HISS run on zinc-blende silicon carbide, substitutional Mn impurity at the Si site (Mn_Si), net spin 2 μB at charge +1 and 3 μB at charge 0 finished: configuration coordinate displacement ΔQ for the +1/0 transition = 0.73 amu^½ Å, ΔR_max between charge states +1 and 0 = 0.08 angstrom
r²SCAN run on diamond cubic Si (Fd-3m), Zn on Si's site next to Zn on Si's site, net spin 1 μB at charge -1 and 0 μB at charge -2 (remark: depends on the cell's size) finished: configuration coordinate displacement ΔQ for the -1/-2 transition = 0.56 amu^½ Å, ΔR_max between charge states -1 and -2 = 0.04 angstrom
DD-r²SCAN run on alpha-Al2O3 (R-3c), Si on Al's site next to interstitial H, net spin 1 μB at charge +1 and 0 μB at charge 0, in a metastable form at charge 0 (remark: one charge is never the lowest (negative U)) finished: configuration coordinate displacement ΔQ for the +1/0 transition = 2.63 amu^½ Å, ΔR_max between charge states +1 and 0 = 0.30 angstrom
HISS run on cubic yttrium oxide (#206), substitutional Si impurity at the Y site (Si_Y), on the Y site with 6 O neighbours at a mean 2.28 Å, net spin 0 μB at charge +1 and 1 μB at charge 0 (remark: one charge is never the lowest (negative U)) finished: configuration coordinate displacement ΔQ for the +1/0 transition = 2.62 amu^½ Å, ΔR_max between charge states +1 and 0 = 0.15 angstrom
HSE run on germanium substituting for hafnium near the interface of amorphous HfO2 on amorphous SiO2, 0.1 Å into the amorphous HfO2 from interface 2, at a site bonded to 7 O (remark: one site in one model; a metastable level; includes a wider rearrangement of the stack; involves a charge at which the stack's own anions bond to each other; not converged with the cell's size; this method missed its lab check; includes rebonding) finished: configuration coordinate displacement ΔQ for the +2/+1 transition = 11.3 amu^½ Å
HSE run on beta-Si3N4 (P63/m), P on Si's site next to P on Si's site, net spin 0 μB at charge +2 and 1 μB at charge +1 (remark: one charge is never the lowest (negative U); the pair isn't bound at some charges) finished: configuration coordinate displacement ΔQ for the +2/+1 transition = 2.37 amu^½ Å, ΔR_max between charge states +2 and +1 = 0.30 angstrom
HISS run on cubic indium oxide, substitutional Au impurity at the In site (Au_In), on the In site with 6 O neighbours at a mean 2.18 Å, net spin 0 μB at charge +2 and 1 μB at charge +1 (remark: one charge is never the lowest (negative U)) finished: configuration coordinate displacement ΔQ for the +2/+1 transition = 2.33 amu^½ Å, ΔR_max between charge states +2 and +1 = 0.28 angstrom
r²SCAN run on monoclinic hafnium oxide, interstitial W (W_i), net spin 0 μB at charge +4 and 1 μB at charge +3 (remark: the spin is unsure) finished: configuration coordinate displacement ΔQ for the +4/+3 transition = 2.43 amu^½ Å, ΔR_max between charge states +4 and +3 = 0.14 angstrom
DD-r²SCAN run on wurtzite GaN (P63mc), vacancy of Ga next to interstitial F, net spin 1 μB at charge +1 and 2 μB at charge 0 (remark: the spin is unsure; may be a broken-symmetry spin state; the same atoms are lower as another defect) finished: configuration coordinate displacement ΔQ for the +1/0 transition = 2.05 amu^½ Å, ΔR_max between charge states +1 and 0 = 0.22 angstrom
r²SCAN run on hexagonal La2O3 (P-3m1), Ge on La's site, net spin 1 μB at charge 0 and 0 μB at charge -1, in a metastable form at charge 0 (remark: one charge is never the lowest (negative U)) finished: configuration coordinate displacement ΔQ for the 0/-1 transition = 2.76 amu^½ Å, ΔR_max between charge states 0 and -1 = 0.29 angstrom
HSE run on baddeleyite (zirconia), substitutional Cd impurity at the Zr site (Cd_Zr), net spin 1 μB at charge -1 and 0 μB at charge -2 (remark: one charge is never the lowest (negative U)) finished: configuration coordinate displacement ΔQ for the -1/-2 transition = 2.58 amu^½ Å, ΔR_max between charge states -1 and -2 = 0.21 angstrom
HSE run on interstitial O near the interface of SiO2 on Si0.75Ge0.25(110) strained to Si, 3.3 Å into the amorphous SiO2 from interface 1, bonded to 2 Si at charge 0, bonded to 2 Si at charge -2 (remark: one site in one model; one charge is only metastable; its rebonding leaves an atom further out short of a bond; not converged with the cell's size; this method missed its lab check) finished: configuration coordinate displacement ΔQ for the -1/-2 transition = 2.7 amu^½ Å
HSE run on rutile titanium dioxide, substitutional Pt impurity at the Ti site (Pt_Ti), net spin 0 μB at charge 0 and 1 μB at charge -1 (remark: depends on the cell's size) finished: configuration coordinate displacement ΔQ for the 0/-1 transition = 2.26 amu^½ Å, ΔR_max between charge states 0 and -1 = 0.12 angstrom
r²SCAN run on rutile tin dioxide, substitutional Fe impurity at the Sn site (Fe_Sn), net spin 3 μB at charge +1 and 4 μB at charge 0 finished: configuration coordinate displacement ΔQ for the +1/0 transition = 1.41 amu^½ Å, ΔR_max between charge states +1 and 0 = 0.11 angstrom
HSE run on interstitial H near the interfaces of the ZrO2/SiO2 stack on Si(001), 2.4 Å into the amorphous ZrO2 from interface 2, the first interface of SiO2 with ZrO2, bonded to 1 O at charge +1, bonded to 2 Zr at charge -1 (remark: one site in one model; one charge is only metastable; the H stays a proton, with its electrons on the stack's own atoms; not converged with the cell's size; this method missed its lab check; includes rebonding) finished: configuration coordinate displacement ΔQ for the +1/0 transition = 7.5 amu^½ Å